formula & symmetry & case & method & remark & result \\
\hline
Ba2CuO2F & R-3m & - & DFT (r2SCAN) & - & mean phonon frequency (Ba) 95 cm-1; mean phonon frequency (Cu) 167 cm-1; mean phonon frequency (O) 373 cm-1; mean phonon frequency (F) 153 cm-1 \\
K3Gd(BH4)6 & P2_1/c, monoclinic & - & DFT (r2SCAN) & - & mean on site force constant (K) 23 N/m; mean on site force constant (Gd) 173 N/m; mean on site force constant (B) 497 N/m; mean on site force constant (H) 141 N/m \\
BaErCuSe3 & Cmcm & - & DFT (r2SCAN) & - & band edge's slope at 300 K (conduction edge at a fixed lattice) -0.12 meV/K; band edge's zero point shift (conduction edge at a fixed lattice) -39 meV; band edge's shift at 300 K (conduction edge at a fixed lattice) -63 meV \\
ordered Hf0.5Ti0.5S2 & P2/m, monoclinic & - & r2SCAN+rVV10 & - & rms displacement at 298 K (S, a) 0.087 Å; rms displacement at 298 K (S, b) 0.081 Å; rms displacement at 298 K (S, c) 0.091 Å \\
CaFeSn(PO4)3 & R3c, rhombohedral & - & r2SCAN+U & - & isochoric specific heat at 298 K 0.594 J/(g K) \\
NiP2S6 & C2, monoclinic & - & r2SCAN+rVV10 & - & mean phonon frequency (Ni) 219 cm-1; mean phonon frequency (P) 405 cm-1; mean phonon frequency (S) 246 cm-1 \\
RuAsP & Pmn2_1, orthorhombic & hole-type charge carriers & r2SCAN + spin-orbit coupling & The undoped crystal's own electrons and holes change the coefficient by 10 μV/K or more up to 10¹⁸ per cm³ at 600 K and up to 10¹⁹ at 900 K, and the second set's often at heavier doping and lower temperature too. Those values hang on the gap, and on giving electrons and holes the same relaxation time. r2SCAN usually makes a gap too narrow. HSE06 gives these bands a gap of 0.98 eV & highest power factor over relaxation time (300 K) 30 ×10¹⁰ W/(m K² s); highest power factor over relaxation time (600 K) 84 ×10¹⁰ W/(m K² s); highest power factor over relaxation time (900 K) 120 ×10¹⁰ W/(m K² s) \\
CuP3O8 & C2/m, monoclinic & conduction-band electrons & HSE06 + spin-orbit coupling & - & Seebeck coefficient at 600 K (doping 1e+18 per cm³) -535 μV/K; Seebeck coefficient at 600 K (doping 1e+19 per cm³) -338 μV/K; Seebeck coefficient at 600 K (doping 1e+20 per cm³) -160 μV/K; Seebeck coefficient at 600 K (doping 1e+21 per cm³) -75 μV/K \\
FeRuP4 & P2/m, monoclinic & hole-type charge carriers & r2SCAN + spin-orbit coupling & The undoped crystal's own electrons and holes change the coefficient by 10 μV/K or more up to 10¹⁹ per cm³ at 600 K and up to 10²⁰ at 900 K, and the second set's often at heavier doping and lower temperature too. Those values hang on the gap, and on giving electrons and holes the same relaxation time. r2SCAN usually makes a gap too narrow. HSE06 gives these bands a gap of 1.11 eV & Seebeck coefficient at 600 K (doping 1e+18 per cm³) 211 μV/K; Seebeck coefficient at 600 K (doping 1e+19 per cm³) 466 μV/K; Seebeck coefficient at 600 K (doping 1e+20 per cm³) 319 μV/K; Seebeck coefficient at 600 K (doping 1e+21 per cm³) 149 μV/K \\
Ba2Mg16Al & R3m, rhombohedral & - & DFT (r2SCAN) & - & electron phonon coupling lambda 0.29; three lowest branches share of lambda 10 %; superconducting temperature 0.00 K; superconducting temperature anisotropic 0.00 K; Sommerfeld coefficient with phonon enhancement 25 mJ/(K² mol of formula units); states of both spins at Fermi level 0.43 per eV per atom \\
Na2TiF6 & P321, trigonal & - & DFT (r2SCAN) & signs depend on the cell's orientation & ions' part of the Pockels coefficient (r41) 0.23 pm/V; ions' part of the Pockels coefficient (r11) 0.08 pm/V \\
ordered Mg0.5Zn0.5O & I-42d, tetragonal & - & DFT (r2SCAN) & - & mean on site force constant (Mg) 220 N/m; mean on site force constant (Zn) 176 N/m; mean on site force constant (O) 210 N/m \\
W3MoSe4S4 & P-6m2, hexagonal & at T = 600 K & r2SCAN+rVV10 & - & lattice thermal conductivity (a) 46 W/(m K); lattice thermal conductivity (b) 46 W/(m K); lattice thermal conductivity (c) 0.57 W/(m K) \\
Zr3Cu4Ge2 & P-62m, hexagonal & - & DFT (r2SCAN) & without LO-TO splitting & top optical phonon 265 cm-1 \\
SbPoCl & P6_3mc, hexagonal & at T = 300 K & r2SCAN+rVV10 & - & lattice thermal conductivity (a) 2.1 W/(m K); lattice thermal conductivity (b) 2.1 W/(m K); lattice thermal conductivity (c) 0.67 W/(m K) \\
ordered In0.5Al0.5Se & I4/mcm, tetragonal & - & r2SCAN+rVV10 & - & vibrational free energy (50 K) 30 meV/atom; vibrational free energy (100 K) 25 meV/atom; vibrational free energy (200 K) 1 meV/atom; vibrational free energy (298 K) -33 meV/atom; vibrational free energy (600 K) -179 meV/atom; vibrational free energy (1000 K) -432 meV/atom \\